First-principles data

slab model of the monoclinic ZrO2 (111) surface (P21/c, free-standing, 5 cation layers), +3% in-plane biaxial strain, unpassivated by LDA on r²SCAN+rVV10 geometries (remark: not checked against measurements) -> E_surf (mean of both faces, relative to the equally strained crystal) 1.59 J m-2, E_rel (ref. bulk m-phase, P21/c, at zero strain) 609.2 meV per cation, energy of the equally strained parent crystal relative to the unstrained bulk monoclinic (P21/c) phase 88.5 meV per cation, absolute difference in E_vac between the top and bottom surfaces 0.00 eV
free-standing (110) slab of polar orthorhombic (Pca21) Hf0.5Zr0.5O2 with 7 cation layers, polarization along the c axis, alternating Hf/Zr layers, bare surfaces by one-shot HSE06 on r²SCAN+rVV10 orbitals and geometries (remark: not checked against measurements) -> E_surf (mean of both faces) 1.68 J m-2, relative energy with the bulk monoclinic (P21/c) phase set to zero 619.5 meV per cation, ΔE_bulk of the parent phase relative to the m-phase (P21/c) 66.7 meV per cation
slab model of the monoclinic HfO2 (-101) surface (P21/c, free-standing, 8 cation layers), bare surfaces by r²SCAN on r²SCAN+rVV10 geometries (remark: not checked against measurements) -> E_surf (mean of both faces) 1.62 J m-2, relative energy with the bulk monoclinic (P21/c) phase set to zero 437.3 meV per cation, absolute difference in E_vac between the top and bottom surfaces 0.01 eV
free-standing (001)-oriented anatase TiO2 film (I41/amd, 6 cation layers thick), -2% in-plane biaxial strain, unpassivated by PBEsol on r²SCAN+rVV10 geometries (remark: not checked against measurements) -> E_surf (mean of both faces, relative to the equally strained crystal) 1.02 J m-2, absolute difference in E_vac between the top and bottom surfaces 0.00 eV
isolated Al2O3(001) slab of 6 cation layers built from the θ phase (C2/m), indexed on a 11.8 × 2.9 × 5.6 Å cell, 2×1 cell, with 1 × (O replaced by 2 Cl) on each face per 34 Å² cell by LDA on r²SCAN+rVV10 geometries (remark: not checked against measurements) -> E_surf (mean of both faces, relative to the crystal and free HCl and H2O at 0 K) 1.22 J m-2, energy relative to the bulk α (corundum, R-3c) phase and free HCl and H2O at 0 K 344.0 meV per cation, energy of the crystal that it was cut from relative to the bulk α (corundum, R-3c) phase 127.8 meV per cation, substitution energy per O replaced with 2 Cl, relative to the clean slab, with HCl as reactant and H2O as by-product (negative if exothermic) -3.038 eV, absolute difference in E_vac between the top and bottom surfaces 0.00 eV